DFT results

## TaSi2 (tantalum disilicide) (P6_222), N_i center, at 1 bar N2, assuming no compound formation
PBEsol on rescaled r2SCAN geometries results
remark: not checked against measurements
log10 of the nitrogen solubility (atoms per host atom) at 100 °C: -27.1
log10 of the nitrogen solubility (atoms per host atom) at 400 °C: -17.2
log10 of the nitrogen solubility (atoms per host atom) at 800 °C: -12.5

## Mo2C (dimolybdenum carbide) (Pbcn), N_i center, kick-out configuration with N on the C site, in equilibrium with 1 bar NH3 and 1 bar H2, provided no compound precipitates
r2SCAN results
remark: not checked against measurements; the lowest interstitial has a host atom off its site, which may take a high barrier to reach; in the undisturbed crystal it would dissolve less, bind to vacancies more strongly and perhaps move faster
log10 of the nitrogen solubility (atoms per host atom) at 100 °C: -16.4
log10 of the nitrogen solubility (atoms per host atom) at 400 °C: -8.5
log10 of the nitrogen solubility (atoms per host atom) at 800 °C: -4.7